{"compound": "Ca6InSi2", "space_group": "Immm, #71", "method": "r2SCAN meta-GGA", "mean Bader basin volume (Ca) [Å³]": 18.0, "mean Bader basin volume (In) [Å³]": 63.2, "mean Bader basin volume (Si) [Å³]": 42.5}